Calculated properties

[HSE06] Nb_W+F_Se complex, two substituents on neighbouring sites, in isolated free-standing monolayer 2H-WSe2 (remark: a lower bound, as the guest's own compounds aren't counted; not checked against measurements): formation energy when neutral (W-rich, with Nb from bcc Nb and F from F2 gas) = -3.69 eV, formation energy when neutral (Se-rich, with Nb from bcc Nb and F from F2 gas) = -4.66 eV
[HSE06] CH group replacing one S atom in a suspended 1T-ZrS2 monolayer (remark: a lower bound, as the guest's own compounds aren't counted; not checked against measurements): formation energy when neutral (Zr-rich, with C from graphite and H from H2 gas) = 1.53 eV, formation energy when neutral (S-rich, with C from graphite and H from H2 gas) = 4.18 eV
[HSE06] free-standing pentagonal PdSe2 ML with Nb on one Pd site (remark: a hybrid suits the metal reservoir poorly; a lower bound, as the guest's own compounds aren't counted; not checked against measurements): formation energy when neutral (Se-rich, with Nb from bcc Nb) = -0.44 eV, formation energy when neutral (Pd-rich, with Nb from bcc Nb) = 0.86 eV
[HSE06] adsorbed Ni atom on suspended single-layer penta-PdS2 (remark: depends on the cell's size; a hybrid suits the metal reservoir poorly; not checked against measurements): formation energy when neutral (from fcc Ni) = 0.79 eV
[rev-vdW-DF2] germanium ad-atom on a free-standing single sheet of hexagonal BN (remark: not checked against measurements): formation energy when neutral (from diamond-structure Ge) = 3.18 eV
[r2SCAN+rVV10] Te at the S position paired with a vacancy of S across the layer in a free-standing 2H-WS2 monolayer (remark: a lower bound, as the guest's own compounds aren't counted; not checked against measurements): formation energy when neutral (W-rich, with Te from solid Te) = 2.03 eV, formation energy when neutral (S-rich, with Te from solid Te) = 4.58 eV
[rev-vdW-DF2] Nb on Mo's site beside F on S's site in free-standing monolayer 2H-MoS2 (remark: not checked against measurements): formation energy when neutral (from bcc Nb, F2 gas, bcc Mo and α-S) = -2.30 eV
[HSE06] two O-for-Se substitutions on adjacent sites of one Se plane in free-standing 2H-phase monolayer MoSe2 (remark: a lower bound, as the guest's own compounds aren't counted; not checked against measurements): formation energy when neutral (Mo-rich, with O from O2 gas) = -4.54 eV, formation energy when neutral (Se-rich, with O from O2 gas) = -2.23 eV
[rev-vdW-DF2] interstitial Fe inside the layer in free-standing monolayer InSe (remark: the same atoms are lower as another defect; not checked against measurements): formation energy when neutral (from bcc Fe) = 2.24 eV
[HSE06] substitutional Cl on an outer-layer S site of a free-standing TiS3 monolayer (remark: a lower bound, as the guest's own compounds aren't counted; not checked against measurements): formation energy when neutral (Ti-rich, with Cl from Cl2 gas) = -1.08 eV, formation energy when neutral (S-rich, with Cl from Cl2 gas) = 0.41 eV
[r2SCAN+rVV10] fluorine substituting for selenium in a free-standing black-phosphorus-like puckered SnSe monolayer (remark: not checked against measurements): formation energy when neutral (from F2 gas and solid Se) = -1.52 eV
[r2SCAN+rVV10] substrate-free 1L 2H-MoTe2 with one Fe adatom (remark: the same atoms are lower as another defect; not checked against measurements): formation energy when neutral (from bcc Fe) = 3.21 eV
[rev-vdW-DF2] Se-site As in free-standing 1T-HfSe2 single layer (remark: depends on the cell's size; a lower bound, as the guest's own compounds aren't counted; not checked against measurements): formation energy when neutral (Hf-rich, with As from solid As) = 0.10 eV, formation energy when neutral (Se-rich, with As from solid As) = 2.02 eV
[HSE06] Sn-site Re in free-standing 1T-SnS2 single layer (remark: a hybrid suits the metal reservoir poorly; a lower bound, as the guest's own compounds aren't counted; not checked against measurements): formation energy when neutral (Sn-rich, with Re from hcp Re) = 0.33 eV, formation energy when neutral (S-rich, with Re from hcp Re) = -1.03 eV
[r2SCAN+rVV10] Pt-site Os in free-standing 1T-PtS2 single layer (remark: not checked against measurements): formation energy when neutral (from hcp Os and fcc Pt) = 1.46 eV
[rev-vdW-DF2] CH group replacing one Se atom in a suspended 1T-ZrSe2 monolayer (remark: depends on the cell's size; a lower bound, as the guest's own compounds aren't counted; not checked against measurements): formation energy when neutral (Zr-rich, with C from graphite and H from H2 gas) = 0.69 eV, formation energy when neutral (Se-rich, with C from graphite and H from H2 gas) = 2.64 eV